Computed values

Q: What does HSE06 give for Cu4Ti3 (I4/mmm, tetragonal) (uniaxial strain ∥ [001]: -0.5%)?
A: The net moment is 0.09 μB per atom.

Experiment gives AgGaS2 (I-42d) a band gap of 2.55 eV (chalcopyrite).
Task: estimate the B1WC result for chalcopyrite AgGaS2 (I-42d).
Answer: calculated band gap 2.10 eV

Q: What does r2SCAN give for ordered AlP0.4Sb0.6 (Imm2, orthorhombic)?
A: The density is 3.660 g/cm³, the mean distance to the nearest neighbour is 2.472 Å, the lattice constant a is 4.162 Å, the lattice constant b is 20.80 Å, the lattice constant c is 5.892 Å and the mean distance from the Al site to its 4 nearest neighbours is 2.555 Å.

Q: What does MACE-MPA-0 (machine-learned potential) give for RuV2 (P-3m1, trigonal)?
A: The elastic constant C44 is 104.0 GPa, the Poisson's ratio (Hill average) is 0.330, the longitudinal speed of sound in a polycrystal is 6.700 km/s, the transverse speed of sound in a polycrystal is 3.375 km/s and the elastic Debye temperature is 472.6 K.

Task: estimate the vdW-DF3-opt2 result for SiC (I212121) (+0.5% biaxial strain in the (001) plane).
Answer: energy relative to the unstrained cell 0.466 meV/atom and mean in-plane stress, positive in tension 1.482 GPa

Q: What does SevenNet-l3i5 (machine-learned potential) give for ZrLi4S4 (I-42m, tetragonal)?
A: The lowest optical phonon at the zone centre (negative if imaginary) is 115.0 cm⁻¹.

Task: estimate the PBEsol+D3 result for KGeP (P63mc, hexagonal).
Answer: calculated band gap 0.74 eV

Q: What does vdW-DF-cx give for In3SeS (P2/m, monoclinic) (remark: doubtful: it includes the strain energy of another functional's geometry)?
A: The energy of mixing from In3Se2 and In3S2 in the R-3m structure is 4.983 meV/atom.